Computed values

PBEsol gives the point defect V_{Pb} (q = 0) in PbGeC2 (P-4m2) (32-atom host supercell) an average outward breathing displacement of the defect's nearest neighbours of -0.021 Å and a largest atomic shift in the host crystal of 0.243 Å.
PBEsol predicts that the (010) surface of TiNbGe2 (Cmmm) (4.7 Å film) has a work function of 3.85 eV.